Q: What does DFT-r2SCAN give for monoclinic Cu₂GaAlSe₂S₂ (space group C2) (at T = 300 K)?
A: The a-axis lattice thermal conductivity is 6.1 W/m-K, the lattice thermal conductivity along the b axis is 6.3 W/m-K and the κ_lat (c axis) is 6.7 W/m-K.